DFT results

Compound	Case	Theory	Remark	Result
attack of water on Si(OH)3-OAl(OH)2(H2O) (a cluster representing aluminum silicate) that breaks the Si–O bond in aqueous solution	neat H₂O, associative path, 3 added explicit H₂O	r2SCAN-D4/SMD//B3LYP-D4	this method missed its lab check; the change with temperature is unreliable; the metal has fewer neighbors than in many solids, so may react far more easily than its film; the metal may hold too few waters; forms with a further bridge, which can be much lower, were left out	log10 of the Eyring rate constant per bond (s⁻¹) in pure water at 80 °C 1.3; log10 of the Eyring rate constant per bond (s⁻¹) in pure water at 160 °C 3.2
HF2⁻-induced splitting of the Si–N bond of the water-solvated silicon nitride cluster Si(NHSiH3)F2-NHSiH3	microsolvated by 3 extra waters, 1 mol/L etchant, associative route	r2SCAN-D4/SMD//B3LYP-D4	this method missed its lab check; the change with temperature is unreliable; ωB97M-V's Si-N barriers are far below those from measured etch rates	decadic logarithm of the Eyring–Polanyi rate per bond in s⁻¹ at 80 °C with etchant at 1 mol dm⁻³ 7.6
hydrolysis of the Si–Si bond in the SiGe cluster model SiH2(OH)-Si(GeH3)3 in aqueous solution	adduct-free direct route in pure H₂O, 3 explicit waters in addition to the reactants	ωB97M-V/C-PCM//B3LYP-D4	this method missed its lab check; the change with temperature is unreliable	log10 of the Eyring rate constant per bond (s⁻¹) in pure water at 80 °C -2.6; log10 of the Eyring rate constant per bond (s⁻¹) in pure water at 160 °C -1.5
aqueous cleavage of the Si-O bond of SiF3-OSi(CH3)3 (a cluster model of a silylated oxide or low-k film) by acid hydrolysis with H3O⁺	microsolvated by 3 extra waters, 1 mol/L etchant, associative route	LC-ωPBE-D3(BJ)/SMD//B3LYP-D4	this method missed its lab check; the change with temperature is unreliable	decadic logarithm of the Eyring–Polanyi rate per bond in s⁻¹ at 80 °C with etchant at 1 mol dm⁻³ -0.3; decadic logarithm of the Eyring–Polanyi rate per bond in s⁻¹ at 160 °C with etchant at 1 mol dm⁻³ 0.2
aqueous Ge-Si scission with F⁻ as the etching species (Ge(SiH3)(OH)2-SiH3 cluster for SiGe)	1 further explicit water, etchant at 1 mol/L, associative path	ωB97M-V/C-PCM//B3LYP-D4	this method missed its lab check; the change with temperature is unreliable; with so few waters the separated reactants lie too high, so the etchant seems too reactive; ωB97M-V's barriers for Ge and SiGe are far above those from measured etch rates	decadic logarithm of the Eyring–Polanyi rate per bond in s⁻¹ at 80 °C with etchant at 1 mol dm⁻³ 0.0
aqueous cleavage of the Si-O bond of Si(OH)2-O in the ring Si(OH)2O(Si(OH)2O) (a cluster model of strained SiO2) by OH⁻	microsolvated by 3 extra waters, 1 mol/L etchant, associative route	ωB97M-V/C-PCM//B3LYP-D4	this method missed its lab check; the change with temperature is unreliable	decadic logarithm of the Eyring–Polanyi rate per bond in s⁻¹ at 80 °C with etchant at 1 mol dm⁻³ 6.7
the aqueous cleavage of the Si-N bond of Si(NHSiH3)(OSiH3)(OH)-NHSiH3 (a cluster model of silicon oxynitride) by HF with H3O⁺	3 further explicit waters, etchant at 1 mol/L, its parts already together, associative path	ωB97M-V/C-PCM//B3LYP-D4	this method missed its lab check; the change with temperature is unreliable; ωB97M-V's Si-N barriers are far below those from measured etch rates	log10 of the per-bond transition state theory rate in s⁻¹ at 80 °C with 1 M preformed etchant complex 8.1
aqueous Zr–N bond cleavage by H2O in Zr(OH)3-NHZr(OH)3 (oxidized Zr nitride surface cluster)	hydrolysis in pure water, 3 additional explicit water molecules	r2SCAN-D4/SMD//B3LYP-D4	this method missed its lab check; the change with temperature is unreliable; rough, as its top isn't a saddle; the metal has fewer neighbors than in many solids, so may react far more easily than its film; the metal may hold too few waters; ωB97M-V's barriers on metals are below measured ones; forms with a further bridge, which can be much lower, were left out	log10 of the Eyring rate constant per bond (s⁻¹) in pure water at 80 °C 6.9; log10 of the Eyring rate constant per bond (s⁻¹) in pure water at 160 °C 8.3